First-principles data

Q: What does AM05 give for CdInPSe (#160)?
A: The volume is 27 Å³/atom.

Q: What does r2SCAN give for MgScPtAu (#216)?
A: The density of states within about 0.2 eV of the Fermi level is 0.465 states/eV per atom, the mean Fermi velocity is 8.579 10⁵ m/s, the Drude plasma energy (mean over directions) is 7.087 eV and the resistivity times mean free path, ρλ (mean over directions) is 8.592 10⁻¹⁶ Ω m².